Calculated properties

When cobalt monosilicide (Pmmn) is calculated with TPSS (remark: doubtful: it includes the strain energy of another functional's geometry), the E − E(P213) is 195.7 meV/atom.
We ran PBE on low cristobalite (silicon(IV) oxide) and found that its E − E(P213) is -2.23 meV/atom.